Calculated properties

Task: estimate the DFT-PBEsol result for a neutral La interstitial in La3Ru2Sn7 (space group P2/m) (24-atom cell).
Answer: density of states within about 0.4 eV of the Fermi level 0.568 states/eV per atom

Task: estimate the DFT-PBEsol result for Pb3Sn2HgTe6 (space group Pm) (remark: doubtful: the average over energy may be far from the value at the Fermi level itself, and can even change the other way).
Answer: density of states within about 0.4 eV of the Fermi level 0.249 states/eV per atom

Task: estimate the DFT (LDA) result for Ba8Te2SeSI4 (space group Immm).
Answer: density of states within about 0.4 eV of the Fermi level 0.431 states/eV per atom

Task: estimate the DFT-PBEsol result for Cd replacing Zn in BaSr₂Zn (space group C2/m) (1 in every 8 substituted).
Answer: density of states within about 0.4 eV of the Fermi level 1.008 states/eV per atom

Q: What does DFT-r2SCAN give for PuPt (space group Cmcm)?
A: The density of states within about 0.4 eV of the Fermi level is 1.592 states/eV per atom, the spin polarisation near the Fermi level is 69.73 % and the largest spin moment on one atom is 5.078 μB.

Q: What does optB88-vdW give for TiSnPt₂Se₈ (space group P3m1)?
A: The density of states within about 0.4 eV of the Fermi level is 0.232 states/eV per atom.

Task: estimate the HSE12 result for Hf4AuGeN2 (space group P-6m2).
Answer: density of states within about 0.4 eV of the Fermi level 0.293 states/eV per atom

Q: What does optB88-vdW give for Ti₂NbB₄ (space group Immm)?
A: The density of states within about 0.4 eV of the Fermi level is 0.330 states/eV per atom.

Task: estimate the DFT-HSE06 result for a neutral vacancy on the La sublattice (site 1 of 4) in La₉ScSn₂ (space group P4/mmm) (24-atom supercell).
Answer: density of states within about 0.4 eV of the Fermi level 0.921 states/eV per atom

Task: estimate the DFT-PBEsol result for γ′-Pt₃Al.
Answer: density of states within about 0.4 eV of the Fermi level 0.576 states/eV per atom

Task: estimate the DFT-HSE06 result for Sc substituting for Ca in CaCuO2 (space group P4/mmm) (1 in 8).
Answer: density of states within about 0.4 eV of the Fermi level 0.127 states/eV per atom

Task: estimate the SG4 result for neutral interstitial Se in Y₈Si₃Te₃Se (space group R3̄m) (30-atom supercell).
Answer: density of states within about 0.4 eV of the Fermi level 0.350 states/eV per atom

Q: What does DFT-r2SCAN give for a neutral Sb-on-Cu antisite (site 1 of 11) in Cu₁₁Sb₃ (space group Pm) (28-atom supercell)?
A: The density of states within about 0.4 eV of the Fermi level is 0.225 states/eV per atom.

Task: estimate the DFT-r2SCAN result for Ca₂MgCu₄Si₃ (space group P4̄m2).
Answer: density of states within about 0.4 eV of the Fermi level 0.366 states/eV per atom

Q: What does r2SCAN+SOC give for BaRhPdBi₂ (space group P1̄)?
A: The density of states within about 0.4 eV of the Fermi level is 0.585 states/eV per atom.

Q: What does DFT-HSE06 give for YRh5SnP2 (space group P4/mmm)?
A: The density of states within about 0.4 eV of the Fermi level is 0.238 states/eV per atom.

Task: estimate the DFT-HSE06 result for In2PSb (space group P-1).
Answer: density of states within about 0.4 eV of the Fermi level 0.259 states/eV per atom

Q: What does DFT-PBEsol give for Re replacing Ta in hexagonal tantalum disilicide (1 in every 18 substituted)?
A: The density of states within about 0.4 eV of the Fermi level is 0.296 states/eV per atom.

Task: estimate the DFT-r2SCAN result for W substituting for Zr in Zr4Nb2C3N3 (space group C2/m) (1 in 12).
Answer: density of states within about 0.4 eV of the Fermi level 0.263 states/eV per atom

Task: estimate the TM result for BaIr₈P₄ (space group P1̄).
Answer: density of states within about 0.4 eV of the Fermi level 0.424 states/eV per atom

Q: What does DFT-r2SCAN give for a neutral In-on-Rh antisite in RhPd₂In₄ (space group I4/mmm) (28-atom supercell)?
A: The density of states within about 0.4 eV of the Fermi level is 0.382 states/eV per atom.

Q: What does DFT-PBEsol give for In replacing Si in Sc₆SiS₅ (space group C2/m) (1 in every 4 substituted)?
A: The density of states within about 0.4 eV of the Fermi level is 0.435 states/eV per atom.

Task: estimate the DFT-r2SCAN result for Mn replacing Au in Nb₃Au₂ (space group I4/mmm) (1 in every 10 substituted).
Answer: density of states within about 0.4 eV of the Fermi level 0.650 states/eV per atom, spin polarisation near the Fermi level -5.96 %, net spin moment of the cell 4.276 μB and largest spin moment on one atom 4.100 μB

Task: estimate the DFT-r2SCAN result for Pd replacing Cu in Nb₅Cu₄Si₄ (space group I4/m) (1 in every 12 substituted).
Answer: density of states within about 0.4 eV of the Fermi level 0.338 states/eV per atom